First-principles data

benzotriazole adsorbed on amorphous SiO2 with 4.1 Si-CH3 per nm², adsorbed without dissociation, 0.69/nm² | r2SCAN+rVV10 (remark: one small patch, and a learned potential made the glass) | deformation energy of the substrate: 0.08 eV | E_def(adsorbate): 0.01 eV | interaction energy between the distorted adsorbate and distorted surface: -0.97 eV | nonlocal vdW term of the adsorption energy: -0.58 eV